DFT results

| formula | symmetry | system | method | remark | result |
|---|---|---|---|---|---|
| TiO2 (brookite, 1 Sn in place of Ti per 8 f.u. cell) | - | stress-free | HSE06 on r2SCAN+rVV10 geometries | the same calculation in r2SCAN+rVV10 missed its lab check; these methods wrongly put other TiO2 phases below rutile; the brookite cell's phonons weren't tested | total energy with respect to the rutile phase -19.4 meV per formula unit |
| cubic SrTiO3 | Pm-3m | B on Ti's site | r²SCAN | - | closest boron–oxygen distance, charge state +3 1.43 Å; displacement of B from the lattice site in charge state +3 0.91 Å; closest boron–oxygen distance, charge state -1 1.39 Å; displacement of B from the lattice site in charge state -1 1.00 Å |
| Ti(CH3CH(CH3)O)4(ad) → Ti(CH3CH(CH3)O)3(ad) + CH3CH(CH3)O(ad) on Al3Ti(110) (Al-terminated) | - | - | harmonic transition-state theory on optB88-vdW//rev-vdW-DF2 | the same calculation in rev-vdW-DF2 missed its lab check on barriers | log10(k_1/s⁻¹), forward step, T = 200 °C 5.5; log10(k_1/s⁻¹), forward step, T = 300 °C 6.9; log10(k_1/s⁻¹), forward step, T = 400 °C 7.9; lg(k_rev/s⁻¹) at 300 °C, site-normalised, unit coverages 6.2; log10 of the probability of reaction per surface impingement from the gas at 300 °C 0.0 |
| monoclinic HfO2 | P21/c | point defect Rh_i, charge +1 | r²SCAN | such values missed their lab check | initial-state chemical shift of the O 1s binding energy with respect to the defect-free host, averaged over 4 atoms located 2.0 Å from the center of the defect 0.97 eV; initial-state chemical shift of the O 1s binding energy with respect to the defect-free host, averaged over 2 atoms located 2.8 Å from the center of the defect 0.10 eV; initial-state chemical shift of the O 1s binding energy with respect to the defect-free host, averaged over 2 atoms located 3.1 Å from the center of the defect 0.23 eV; O 1s E_B(defective) − E_B(pristine) in the initial-state picture for an atom 3.4 Å from the defect centre 0.24 eV; initial-state chemical shift of the O 1s binding energy with respect to the defect-free host, averaged over 2 atoms located 4.2 Å from the center of the defect 0.38 eV |